Calculated properties

a-InGaZnO$_4$ (low density, 4.75 g/cc), O atom (neighbours Ga at 1.91 Å (which has 4 O), Zn at 2.07 Å (4 O), Zn at 2.09 Å (4 O), Zn at 2.12 Å (4 O)), non-defective cell, melt-quench realization 1, spectrum broadened by 1 eV, photon energies calibrated using the experimental ZnO peak by r²SCAN with half a core hole (remark: such values missed their lab check; a learned potential made the glass) -> O K-edge absorption threshold (taken at a cross-section of 0.25 Mb) 532.05 eV, center of gravity of the O K-edge absorption from 528 to 548 eV 538.60 eV, O K-edge XAS peak position (1st of 3 peaks) 534.2 eV, E$_{peak}$ (O K-edge XAS, 2nd of 3 peaks) 536.9 eV, O K-edge XANES peak position (peak 3 of 3) 539.3 eV